## Mn8Ga3Ge (Amm2)
SevenNet-l3i5 (machine-learned potential) results
formation energy: -0.05 eV/atom